Computed values

MACE-MPA-0 (machine-learned potential) run on LaCuIn (P63/mmc) finished: cell volume per atom = 24.6 Å^3/atom
DFT (PBEsol) run on MgNi2P2 (I4/mmm) finished: bulk resistivity at room temperature = 15.4 micro-ohm cm
rVV10 run on PH2F3 (#63), at 1.5 GPa finished: lowest optical-branch frequency at the BZ center (negative for an imaginary mode) = -40.45 cm^-1
PBE0-1/3 run on AcTlSe2 (R-3m) finished: calculated band-gap energy = 3.54 eV
DFT (r2SCAN) run on half-Heusler TiPtGe (#216) finished: cell volume per atom = 17.6 Å^3/atom
DFT (r2SCAN) run on magnesium cadmium oxide Mg2CdO3 (#164), +0.8% biaxial strain in the (10-10) plane finished: energy relative to the unstrained structure = 1.234 meV per atom, average in-plane stress (σ_xx + σ_yy)/2 (tensile > 0) = 2.583 GPa
PET-MAD-S 1.6 (machine-learned potential) run on Rb3BAs2 (#15), at 4.5 GPa (remark: without LO-TO splitting) finished: highest Γ-point phonon frequency = 1062 cm^-1
DFT (r2SCAN) run on intermetallic Ru2AlCu (#166), on the lattice of Ru2NiCu finished: lowest optical-branch frequency at the BZ center (negative for an imaginary mode) = 79.91 cm^-1